bare Si(001)-(2×1) surface, biaxial strain −3.0%, reaction Te (adatom) + Si (top layer) → Te (top layer) + Si (adatom) (incorporation of an adatom), cell cross-section 2.22 nm² parallel to the surface | HSE06-D3(BJ)//r2SCAN+rVV10 (remark: not checked against measurements) | incorporation energy (negative if favourable): 0.19 eV
clean GaAs(110), reaction Te (adatom) + As (top layer) → Te (top layer) + As (adatom) (incorporation of an adatom), 1.35 nm² cell | r2SCAN+rVV10 (remark: not checked against measurements) | incorporation energy (negative if favourable): 0.12 eV
clean InAs(110), reaction Be (adatom) + In (top layer) → Be (top layer) + In (adatom) (incorporation of an adatom), 1.57 nm² cell | RPBE//r2SCAN+rVV10 (remark: not checked against measurements) | incorporation energy (negative if favourable): -1.97 eV
bare GaAs(110), reaction N (adatom) + As (top layer) → N (top layer) + As (adatom) (incorporation of an adatom), cell cross-section 1.35 nm² parallel to the surface | rev-vdW-DF2//r2SCAN+rVV10 (remark: not checked against measurements; includes a rearrangement of the surface) | incorporation energy (negative if favourable): -0.77 eV